compound & space group & case & theory & remark & result \\
\hline
an O vacancy near the interface of amorphous SiO2 on monolayer MoS2 & - & 8.0 Å into the amorphous SiO2 from interface 1, total charge 0, reaction: Si-Si + a free H atom → Si• + H-Si, or a bridge of H & RPBE & one path at one site in one model; may include a change elsewhere in the stack; not checked against measurements & E_TS relative to the isolated neutral site and a free H atom 0.29 eV; FS energy w.r.t. neutral site + H atom at infinite separation -1.74 eV \\
zinc blende indium phosphide & - & substitutional oxygen impurity at the phosphorus site (OP), charge 0, Td symmetry, local vibrational mode: the only one, 3-fold degenerate, in a phonon gap & DFT (r2SCAN) & its lab check passed, but had no case like this; may depend on the cell's size and k-points & change in harmonic vibrational frequency upon ¹⁸O labeling of the ¹⁶O atom of the defect -13.0 cm-1 \\
corundum (alumina) & - & substitutional chlorine impurity at the oxygen site next to a substitutional hafnium impurity at the aluminum site (ClO–HfAl), charge +1, spin 1/2, about C1 symmetry, nucleus: Al with 5 O at 1.77 to 2.04 Å and 1 Cl at 2.13 Å, 4.06 Å from the atom with the most spin & DD-PBE0 on HSE06 geometries & - & ²⁷Al nuclear quadrupole coupling constant (NQCC) -6.05 MHz; Voronoi atomic spin population ρ 0.013 electrons \\
Zr diffusion along the coincidence interface of Ir(111) with O-terminated α-quartz SiO2(0001) & - & 13:4 heterointerface supercell, azimuthal angle 13.9°, misfit strain of -0.4% and -0.4% accommodated in SiO2 & RPBE & the same calculation in r2SCAN missed its lab check; an idealized interface; metastable, as the host can rebuild around the defect; the defect probably lies lower away from the interface & relative energy of the Zr interstitial or interstitialcy, referenced to the most stable Zr state there 0.86 eV \\
thermal TiSi2 ALD on Si-terminated C49-TiSi2(021) (a < c < b) using Ti(C6H6)2/SiH2I2 cycles & - & doses: 10 Pa for 2 s then 100 Pa for 10 s, with 5 s purges & a mean-field microkinetic model on optB88-vdW//rev-vdW-DF2 (worse than guessing on published processes) & this model missed its lab check; growth from the precursor alone may be false; the model has no sink for the precursor's carbon, so any that stays limits growth; some by-products' volatility is assumed; no growth of TiSi2, with solid C favoured; that may be false, as this functional puts deposition too far uphill; not yet steady & net GPC (Si, 400 °C) 0.017 atoms/nm²; net GPC (Ti, 400 °C) 0.0084 atoms/nm² \\
titanium aluminide & #123 & Br bound to the Ti vacancy & DFT (r2SCAN) & not checked against measurements; run without spin, though r2SCAN would give the crystal moments & log10 of the vacancy concentration per host atom required to trap 50% of the Br at 100 °C -50.7; log10 of the vacancy concentration per host atom required to trap 50% of the Br at 400 °C -28.5; log10 of the vacancy concentration per host atom required to trap 50% of the Br at 800 °C -18.2 \\
YAG (YAG) & #230 & substitutional gadolinium impurity at the aluminum site (GdAl), at the 16a Wyckoff position with 6 O nearest neighbours, average distance 1.92 Å & DFT (r2SCAN) & - & shortest Gd–O bond length, q = 0 2.22 angstrom; displacement of Gd from the lattice site in charge state 0 0.00 angstrom \\
AlN(0001) (top-layer Al sites: 75% Al-OH, 25% Al-H2O) & - & etch step *Al + *OH + HCl(g) + H2O(g) → *Al-Cl + H2O(g) + H2O(g) (HCl turning OH into H2O, with H2O as the proton's relay), supercell cross-section 1.00 nm² & HSE06-D3(BJ)//r2SCAN+rVV10 & not checked against measurements; a higher saddle may lie on the way; a lower path may exist; other bonds change too; the polar slab has an unscreened field; the saddle covers only a later part of the step; the surface is metastable, as it has a lower form & kinetic barrier from the starting point of the reaction pathway 0.64 eV; ΔE_TS vs. isolated reactants -0.87 eV \\